crystal	symmetry	case	expt.	method	remark	result
LiSb(BO3)2	R-3, rhombohedral	-	-	HSE06 hybrid DFT	-	formation enthalpy -2.10 eV per atom
Cr8PaSn7GeAs7O48	Cmm2, orthorhombic	-	-	r²SCAN+U	-	shear modulus μ 115 GPa; Young's modulus 294 GPa
Li13InNb14O28	R3	interstitial H	-	r²SCAN, against HSE06's band edges	-	deepest defect level measured from the nearest band edge 0.85 eV; acceptor level above the VBM 1.04 eV; H⁺ interstitial formation energy at the valence band edge 1.93 eV
ZnRe3N6	P63/mcm, hexagonal	(10-16) facet	-	DFT (PBEsol)	-	work function φ 5.57 eV
α-Na3PO4	-	element: Na, temperature: 600, vacancies: 2	-	PET-MAD corrected by r²SCAN, by classical dynamics	an upper limit	log₁₀ D_tr of Na (or upper bound) at 600 K for a vacancy fraction of 2% on its sublattice (classical MD, DFT-corrected potential) -7.03 cm²/s; log Na-ion conductivity (or upper bound) at 600 K with 2% Na vacancies -1.91 log₁₀ of S/cm
Nb2Mo4GaSb	Pmmm, orthorhombic	-	-	r2SCAN meta-GGA	-	total magnetic moment per atom 0.00 Bohr magnetons per atom
PbLa2Sb2Te3	Cmcm, orthorhombic	(010) facet	-	the study of adsorption in BEEF-vdW (on RPBE's structures)	-	BEEF-vdW error estimate for E_ads(O) 0.43 eV
K5PS	P63/mmc	(10-10) surface	-	r2SCAN meta-GGA	on (10−10), next to K and P	r2SCAN activation energy for H2 dissociation from the gas phase 0.09 eV; transition-state energy E_TS for dissociative adsorption of H2 (r²SCAN) 0.09 eV; DFT-r2SCAN energy of side-by-side H2 dissociation products -0.45 eV
Ba4CaLaFe6O16	P4/mmm, tetragonal	-	-	r²SCAN+U	-	V/N 13.2 A^3/atom
Mn4ScN5	R-3m	(10-17) surface	-	r2SCAN meta-GGA	-	work function φ 3.70 eV
GdVO4	Ia-3d, cubic	-	-	r²SCAN, with faces that a learned potential relaxed and DFT didn't	-	energy of formation of a 5 nm nanocrystal based on surface slabs optimised with an ML potential instead of DFT -2.994 eV per atom
fcc Hg	Fm-3m, cubic	NM calculation	Hg (solid, R-3m): density 14.19 g/cm³ (frozen solid), cohesive energy 0.694 eV per atom (sublimation energy)	r2SCAN meta-GGA	-	mass per unit volume 12.07 g/cm3; cohesion energy 0.44 eV per atom; Fermi-level density of states 0.308 per eV per atom
OsTeSe	P213, cubic	-	-	r²SCAN+rVV10	-	incompressibility 157 GPa
KSc3Zr2N6	P-3m1, trigonal	-	-	r2SCAN meta-GGA	-	total magnetic moment per atom 0.00 Bohr magnetons per atom
Lu2CuAl3	R-3m	(01-12) surface	-	r2SCAN meta-GGA	-	work function φ 3.66 eV
Li2SnF6	P-31m, trigonal	-	-	r²SCAN+rVV10	or more	minimum interband spacing to the next-higher band over near-edge electron states 5.00 eV; energy separation to the next conduction band at the CBM 5.00 eV
RbBa4O4	I4/m, tetragonal	-	-	HSE06 hybrid DFT	-	calculated electronic band gap 0.00 eV
NaCl-type TbP	-	(100) facet	-	r2SCAN meta-GGA	-	work function φ 4.04 eV
KCu3Ni3In(P2O7)4	P2, monoclinic	-	-	r²SCAN+U	-	mass per unit volume 4.15 g/cm3; decomposition energy ΔE_d (compound minus competing phases) 41 meV/atom
SbO2(OH)·H2O	Pc, monoclinic	-	-	r²SCAN+rVV10	-	mass per unit volume 4.66 g/cm3; decomposition energy ΔE_d (compound minus competing phases) -3 meV/atom; cohesion energy 3.91 eV per atom
Na3SbO	Cmc21, orthorhombic	(131) facet	-	r²SCAN+rVV10	may be polar	surface energy 0.46 J m⁻²
Dy12Si12O41	C2/m, monoclinic	-	-	r2SCAN meta-GGA	-	formation enthalpy -3.48 eV per atom
Li5Ga4Al11O10N10	Pmc21	-	-	HSE06 hybrid DFT	-	calculated electronic band gap 4.84 eV
Zr8ON10	R-3m, rhombohedral	-	-	r2SCAN meta-GGA	-	static dielectric constant for point-charge screening 69.5